Ta3Ge (I-4): calculated and measured properties

Lattice constant c. Calculations give 5.158 Å with DFT-r2SCAN. In the lab it is 5.153 Å (Fe3P type, X-ray powder diffraction) and 5.16 Å (high-temperature, Fe3P type).

Density. Calculations give 14.79 g/cm³ with DFT-r2SCAN, 15.37 g/cm³ with DFT (LDA) and 14.91 g/cm³ with r2SCAN+rVV10. Measurements give 14.83 g/cm³ (Fe3P type, X-ray density, X-ray powder diffraction).

Lattice constant a. Calculations give 10.35 Å with DFT-r2SCAN. Measurements give 10.36 Å (high-temperature, Fe3P type) and 10.342 Å (Fe3P type, X-ray powder diffraction).